gas-phase dissociative ionization e⁻ + Si(NMe2)2(OEt) → Si(NMe2)2 + OEt⁺ (rearranged) + 2 e⁻ / r2SCAN-D4//ωB97X-D3(BJ) (remark: not checked against measurements) / 0 K thermochemical threshold energy: 9.37 eV
N<sub>2</sub>O on the 2×1 reconstructed Ge(100) surface terminated by one Cl per dimer atom, molecular adsorption, coverage 0.78 nm⁻² / ωB97M-V//r2SCAN+rVV10 (remark: not checked against measurements) / E<sub>ad</sub> (negative values indicate attraction to the surface): -0.39 eV